First-principles data

the Mg<sub>0.8</sub>Si<sub>0.2</sub>O<sub>0.87</sub>N<sub>0.22</sub>/4H-SiC insulator-semiconductor interface was studied in r2SCAN meta-GGA (remark: a learned potential made the glass), where its gate insulator density ρ<sub>ins</sub> equals 2.821 g/cm^3 and its electronic contribution to the insulator's dielectric constant equals 3.033.

Within r2SCAN meta-GGA, the calcium monosilicide/aluminum nitride (000-1) interface is found to have an interfacial energy γ of 1.62 J/m².

amorphous Si0.8Ga0.2O1.9 on InAs was studied in r2SCAN with hybrid band edges (remark: a learned potential made the glass; this method failed its lab check), where its ΔE<sub>c</sub> (Si<sub>0.8</sub>Ga<sub>0.2</sub>O<sub>1.9</sub> relative to InAs) equals 4.31 eV and its ΔE<sub>v</sub> (InAs relative to Si<sub>0.8</sub>Ga<sub>0.2</sub>O<sub>1.9</sub>) equals 3.673 eV.

molybdenum(110) in contact with potassium bromide (001) was studied in r2SCAN+rVV10, where its interfacial spacing d equals 2.44 Å.

Within r2SCAN+rVV10, the platinum diselenide (0001)/Ca<sub>3</sub>PN(110) interface (remark: this method failed a lab check: work of separation) is found to have a work of interfacial separation of 0.84 J/m².

Within HSE06 hybrid DFT, NiSi<sub>2</sub>(001) contact to Si(001) with nitrogen substituted for silicon at the interface (1.69×10¹⁴ per cm²) (remark: another sort of site lies lower; a nearly equal site gives another shift; this method puts another site lower; an idealized interface; the same calculation in r2SCAN failed its lab check) is found to have an energy at the substitutional site in the third Si atomic layer relative to the main interface site of 0.00 eV, an energy change on moving from the main interface site to an interstitial site in the interface of -0.53 eV and an energy difference ΔE for Si-site substitution in the first Si atomic layer, measured from the main interface site of -0.06 eV.

Mo(110) on Ta-ended TaN(0001) (tungsten carbide structure) was studied in r2SCAN+rVV10, where its work of separation (WoS) equals 6.42 J/m², its W<sub>adh</sub> (upper limit 2 × metal surface energy) equals 6.42 J/m², its Young–Dupré contact angle equals 25 ° and its interfacial spacing d equals 2.38 Å.

Within r2SCAN+rVV10 with HSE06 band edges, an erbium antimonide (100)/cubic hafnium oxide (111) stack (remark: this method failed a lab check: a barrier's change between two metals on one substrate; 4f levels left out) is found to have a Φ<sub>Bn</sub> of 1.19 eV and a Φ<sub>Bp</sub> of 4.24 eV.

Within r2SCAN+rVV10 with HSE06 band edges, boron suboxide (0001) deposited on SiC<sub>2</sub>N<sub>4</sub>(111) is found to have a ΔE<sub>v</sub> (B<sub>6</sub>O relative to SiC<sub>2</sub>N<sub>4</sub>) of 0.53 eV and a ΔE<sub>c</sub> (B<sub>6</sub>O relative to SiC<sub>2</sub>N<sub>4</sub>) of -2.23 eV.

Within r2SCAN with HSE06 band edges, the Ni<sub>2</sub>In<sub>3</sub>/6H-SiC(000-1) interface (remark: this method failed its lab check) is found to have a Φ<sub>Bn</sub> of 1.16 eV and a Φ<sub>Bp</sub> of 1.75 eV.

Within r2SCAN meta-GGA, the aluminum/boron phosphide (110) interface is found to have an interfacial energy γ of 1.44 J/m².

SiGe(110) deposited on potassium nickel trifluoride (110) was studied in r2SCAN+rVV10 with HSE06 band edges, where its ΔE<sub>v</sub> (SiGe relative to KNiF<sub>3</sub>) equals 4.06 eV and its ΔE<sub>c</sub> (SiGe relative to KNiF<sub>3</sub>) equals -1.18 eV.

Pm-3m SrTiO3(100) on I41/a BaMoO4(001) was studied in r2SCAN+rVV10, where its work of interfacial separation equals 1.19 J/m², its d<sub>min</sub> (film–substrate) equals 2.18 Å and its potential step due to the interface dipole equals 0.73 eV.

Within r2SCAN+rVV10 with HSE06 band edges, Fm-3m MgS(100) on Pnma Sb2Se3(100) is found to have a ΔE<sub>v</sub> (MgS relative to Sb<sub>2</sub>Se<sub>3</sub>) of -0.44 eV and a ΔE<sub>c</sub> (MgS relative to Sb<sub>2</sub>Se<sub>3</sub>) of 2.05 eV.

BaSi on β-Ga2O3(001) was studied in r2SCAN meta-GGA, where its interfacial energy γ equals -3.24 J/m².

Within r2SCAN+rVV10, the 2D heterostructure tungsten sulfoselenide/zirconium disulfide is found to have an E<sub>b</sub> of 15.56 meV/Å^2, a vdW gap width of 3.336 Å and an interface dipole barrier of -0.053 eV.

Within r2SCAN meta-GGA, (0001)-oriented Y<sub>3</sub>Si<sub>5</sub> contact on (111)-oriented silicon, with arsenic substituted for silicon at the interface (1.3×10¹⁴ per cm²) (remark: a lone dopant may differ; an idealized interface; this method failed its lab check) is found to have an energy of segregation from the silicon interior to the interface of -0.81 eV, an energy of segregation to the interface from within Y<sub>3</sub>Si<sub>5</sub> of 0.59 eV, a ΔE for impurity transfer (bulk Si → bulk Y<sub>3</sub>Si<sub>5</sub>) of -1.39 eV and a change in n-type Schottky barrier height (doped − undoped) of 0.00 eV.

Within r2SCAN with HSE06 band edges, the hafnium disilicide/indium arsenide (001) interface (remark: this method failed a lab check: a barrier's change between two contacts on one III–V crystal; this method failed a lab check: a barrier's change between two nitrides or other such compounds on Si or Ge) is found to have a Φ<sub>Bn</sub> of -0.39 eV and a Φ<sub>Bp</sub> of 0.64 eV.

the trigonal silicon nitride (10-10)/CZTSe(001) interface was studied in r2SCAN+rVV10, where its work of interfacial separation equals 1.61 J/m², its d<sub>min</sub> (film–substrate) equals 1.89 Å and its potential step due to the interface dipole equals -0.63 eV.

the vanadium diboride/aluminum nitride (000-1) interface was studied in r2SCAN with HSE06 band edges (remark: this method failed its lab check), where its Φ<sub>Bn</sub> equals 2.40 eV and its Φ<sub>Bp</sub> equals 3.21 eV.

largely disordered Tl<sub>3</sub>Ti/alumina was studied in r2SCAN with HSE06 band edges (remark: a learned potential made the glass; doubtful), where its Φ<sub>Bp</sub> equals 4.65 eV.

amorphous CaGeO3 on 4H-SiC was studied in dielectric-dependent PBE0 (remark: a learned potential made the glass), where its calculated insulator band gap equals 6.059 eV.

Within HSE06 with spin–orbit coupling, the junction between Hg<sub>0.25</sub>Mg<sub>0.75</sub>Se<sub>0.8125</sub>Te<sub>0.1875</sub> and In<sub>0.0625</sub>Al<sub>0.6875</sub>Ga<sub>0.25</sub>Sb on a (110) GaSb substrate (remark: this method failed a lab check: barrier for electrons) is found to have a ΔE<sub>c</sub> (In<sub>0.0625</sub>Al<sub>0.6875</sub>Ga<sub>0.25</sub>Sb relative to Hg<sub>0.25</sub>Mg<sub>0.75</sub>Se<sub>0.8125</sub>Te<sub>0.1875</sub>) of 0.810 eV.

Within dielectric-dependent PBE0, amorphous Y0.8Ca0.2O1.4 on GaN (remark: a learned potential made the glass) is found to have a calculated insulator band gap of 5.509 eV.